| crystal | space group | theory | result |
|---|---|---|---|
| MgCdMnTe₃ | P3m1 | r2SCAN+rVV10 | mean Bader basin volume (Mg) 7.6 Å³; mean Bader basin volume (Cd) 24.1 Å³; mean Bader basin volume (Mn) 17.6 Å³; mean Bader basin volume (Te) 49.5 Å³ |
| Au₄InGeSb₂ | Fmmm | r²SCAN | mean Bader basin volume (Au) 24.3 Å³; mean Bader basin volume (In) 19.1 Å³; mean Bader basin volume (Ge) 17.9 Å³; mean Bader basin volume (Sb) 21.8 Å³ |
| Y6Sb2Te3S | C2/m | r2SCAN+rVV10 | mean Bader basin volume (Y) 16.9 Å³; mean Bader basin volume (Sb) 40.5 Å³; mean Bader basin volume (Te) 40.9 Å³; mean Bader basin volume (S) 29.4 Å³ |
| Pa₂H₅ | Ibam | r²SCAN | mean Bader basin volume (Pa) 20.1 Å³; mean Bader basin volume (H) 5.8 Å³ |
| BaSr2InO | P4/mmm | r2SCAN+rVV10 | mean Bader basin volume (Ba) 29.1 Å³; mean Bader basin volume (Sr) 21.8 Å³; mean Bader basin volume (In) 57.3 Å³; mean Bader basin volume (O) 17.2 Å³ |
| KTiPSe₅ | C2/m | r2SCAN+rVV10 | mean Bader basin volume (K) 22.9 Å³; mean Bader basin volume (Ti) 9.8 Å³; mean Bader basin volume (P) 15.2 Å³; mean Bader basin volume (Se) 34.5 Å³ |
| Mn2FeSbO6 | P21/c | r2SCAN+U | mean Bader basin volume (Mn) 10.0 Å³; mean Bader basin volume (Fe) 7.6 Å³; mean Bader basin volume (Sb) 8.7 Å³; mean Bader basin volume (O) 12.0 Å³ |
| Sc₂TaC₃ | C2/m | r²SCAN | mean Bader basin volume (Sc) 9.0 Å³; mean Bader basin volume (Ta) 11.1 Å³; mean Bader basin volume (C) 14.3 Å³ |
| C5H6ClNO4S2 | P21/c | r2SCAN+rVV10 | mean Bader basin volume (C) 6.7 Å³; mean Bader basin volume (H) 5.8 Å³; mean Bader basin volume (O) 16.1 Å³; mean Bader basin volume (N) 13.1 Å³; mean Bader basin volume (S) 24.1 Å³; mean Bader basin volume (Cl) 28.9 Å³ |
| C₅H₉NO₄ | Ibam | r2SCAN+rVV10 | mean Bader basin volume (C) 8.2 Å³; mean Bader basin volume (H) 4.3 Å³; mean Bader basin volume (O) 16.9 Å³; mean Bader basin volume (N) 14.3 Å³ |
| Dy₃CuSiSe₇ | P6₃ | r²SCAN | mean Bader basin volume (Dy) 16.6 Å³; mean Bader basin volume (Cu) 14.1 Å³; mean Bader basin volume (Si) 7.8 Å³; mean Bader basin volume (Se) 29.1 Å³ |
| K₂Bi₈S₁₃ | C2/m | r2SCAN+rVV10 | mean Bader basin volume (K) 21.5 Å³; mean Bader basin volume (Bi) 22.4 Å³; mean Bader basin volume (S) 29.8 Å³ |
| Nb7P4 | C2/m | r²SCAN | mean Bader basin volume (Nb) 14.6 Å³; mean Bader basin volume (P) 17.7 Å³ |
| Ho₂ReC₂ | Pnma | r²SCAN | mean Bader basin volume (Ho) 15.4 Å³; mean Bader basin volume (Re) 22.0 Å³; mean Bader basin volume (C) 14.1 Å³ |
| NiAs-type BeTe | P63/mmc | r²SCAN | mean Bader basin volume (Be) 3.7 Å³; mean Bader basin volume (Te) 35.1 Å³ |
| C₂₆H₃₆CoN₂O₁₄ | P-1 | r2SCAN+rVV10 | mean Bader basin volume (N) 15.3 Å³; mean Bader basin volume (H) 4.1 Å³; mean Bader basin volume (Co) 9.3 Å³; mean Bader basin volume (C) 9.7 Å³; mean Bader basin volume (O) 16.6 Å³ |
| In3Ga8Sn | P3m1 | r²SCAN | mean Bader basin volume (In) 23.9 Å³; mean Bader basin volume (Ga) 19.3 Å³; mean Bader basin volume (Sn) 26.0 Å³ |
| La2Y5 | C2/c | r²SCAN | mean Bader basin volume (La) 38.1 Å³; mean Bader basin volume (Y) 34.0 Å³ |
| La₄TiO₄Se₄ | C2/m | r²SCAN | mean Bader basin volume (La) 19.9 Å³; mean Bader basin volume (Ti) 8.9 Å³; mean Bader basin volume (O) 12.9 Å³; mean Bader basin volume (Se) 36.3 Å³ |
| Y₂CuZn₇ | P-4m2 | r²SCAN | mean Bader basin volume (Y) 16.5 Å³; mean Bader basin volume (Cu) 17.0 Å³; mean Bader basin volume (Zn) 17.8 Å³ |
| BiCrIrO₆ | P4₂nm | r2SCAN+U | mean Bader basin volume (Bi) 13.4 Å³; mean Bader basin volume (Cr) 7.8 Å³; mean Bader basin volume (Ir) 11.9 Å³; mean Bader basin volume (O) 11.8 Å³ |
| Sr4YZn5 | P4/mmm | r²SCAN | mean Bader basin volume (Sr) 21.8 Å³; mean Bader basin volume (Y) 18.6 Å³; mean Bader basin volume (Zn) 34.2 Å³ |
| C₄₄H₂₈ | P-1 | r2SCAN+rVV10 | mean Bader basin volume (C) 10.8 Å³; mean Bader basin volume (H) 6.7 Å³ |
| VPdSi | Pnma | r²SCAN | mean Bader basin volume (V) 11.0 Å³; mean Bader basin volume (Pd) 17.8 Å³; mean Bader basin volume (Si) 13.9 Å³ |